Calculated properties

Formula & System & Theory & Distance from Na to O (the 4 nearest O) [Å] & Stretching force constant between Na and O (the 4 nearest O) [eV/Å²] & Distance from Na to Mg (the 4 nearest Mg) [Å] & Stretching force constant between Na and Mg (the 4 nearest Mg) [eV/Å²] \\
\hline
B1 MgO & Naᵢ defect, charge +1 & r²SCAN & 1.96 & 12.0 & 2.16 & 5.8 \\